DFT results

At the r2SCAN+rVV10 level, the (211) surface of Tb4Bi3 [I-43d] (ending in half a plane of Tb over Tb and Bi) shows an average surface energy of the two slab faces of 1.10 J m⁻² and an isotropic part of the mean tensile surface stress of 0.4 N/m.
According to r2SCAN with HSE06 band edges, an interstitial hydrogen atom in Li$_{3}$NaSiO$_{4}$ [I4$_{1}$/a] has a (-/+) level relative to the valence band maximum of 4.35 eV and a (-/+) level's depth below the conduction band minimum of 2.12 eV.
At the r2SCAN level, a (01$\bar{1}$2)-oriented surface of Al$_{8}$ScCa$_{3}$ [R3m] (top layer 2 Ca, then 2 Al) shows a WF of 2.81 eV.
According to r2SCAN, the neutral zirconium vacancy in ZrP$_{2}$ [Pnma] (Zr-rich) has an energy of formation with atoms fixed at their unrelaxed positions of 5.54 eV and a net moment change of 0.0 μ_B.
At the r2SCAN+U level, a (110)-oriented surface of FeZnAg$_{2}$F$_{7}$ weberite (top layer half a layer of F, then F and F, from the bulk band edges) shows an E$_{vac}$ − E$_{VBM}$ of 6.61 eV.
At the r2SCAN+rVV10 level, the (100) surface of La4GeSb2Se [P2/m] (ending in half a plane of SbSe over 2 La) shows a surface energy γ of 1.25 J m⁻².
At the r2SCAN+rVV10 level, C18H18Br2N2 [P21/c] shows a theoretical E$_{g}$ (direct) of 3.41 eV.
According to HSE06, a lithium-for-cadmium substitution in CdMgTe$_{2}$ [R3m] (remark: further charges may be stable) has a (-/+) level relative to the valence band maximum of 0.12 eV and a (-/+) level's depth below the conduction band minimum of 2.09 eV.
According to HSE06, a (0001)-oriented surface of LN-type SnZnO$_{3}$ (top layer half a layer of Sn, then 3 O, from the bulk band edges) has an electron affinity of 5.36 eV.
At the r2SCAN with HSE06 band edges level, F on O's site in delafossite CuInO2 [R-3m] shows a (0/+) level relative to the valence band maximum of 1.59 eV and a (0/+) level's depth below the conduction band minimum of 0.10 eV.
According to r2SCAN+rVV10, a (010)-oriented surface of Hg$_{2}$MgS$_{3}$ [Imm2] (top layer HgS, then MgS, from the bulk band edges) has an E$_{vac}$ − E$_{VBM}$ of 6.34 eV.
At the HSE06 level, an aluminum-for-boron substitution in CoBO$_{3}$ [R$\bar{3}$c] shows a (0/+) level relative to the valence band maximum of 0.40 eV, a (0/+) level's depth below the conduction band minimum of 2.87 eV, a (-/0) level relative to the valence band maximum of 1.43 eV and a (-/0) level's depth below the conduction band minimum of 1.83 eV.
At the HSE06 level, a zinc-for-aluminum substitution complexed with a calcium-for-aluminum substitution in sapphire (Al$_{2}$O$_{3}$) (remark: the host may rearrange around Ca_Al–Zn_Al(+1)) shows an association energy for Ca$_{\mathrm{Al}}^{+}$ + Zn$_{\mathrm{Al}}^{0}$ → (Ca$_{\mathrm{Al}}$–Zn$_{\mathrm{Al}}$)$^{+}$ (> 0 is attractive) of 1.01 eV.
According to HSE06, a (101)-oriented surface of NiMgO$_{2}$ [I4$_{1}$/amd] (top layer MgO, then NiO, from the bulk band edges) has an E$_{vac}$ − E$_{VBM}$ of 5.59 eV.
Experimentally, CuI (F-43m) has an electron affinity of 3 eV. At the r2SCAN+rVV10 level, a (21$\bar{3}$0)-oriented surface of wurtzite CuI [P6$_{3}$mc] (top layer CuI, then CuI, from the bulk band edges) shows an electron affinity of 3.29 eV.
At the r2SCAN with HSE06 band edges level, the lithium vacancy in Li$_{6}$HoB$_{3}$O$_{9}$ [P2$_{1}$/c] (site 4e at 0.43 0.0 0.32, in the growth that favours it most) (remark: further charges may be stable) shows a midgap formation energy of -0.48 eV.